With DFT (PBEsol), we obtain for tetragonal ScHf2TaO8 (space group I-4, no. 82) (+2% (001) biaxial strain) a m_e* of 1.70 m0.
With DFT (PBE), we obtain for trigonal LuYO3 (space group P3m1, no. 156) a m_e* of 0.46 m0.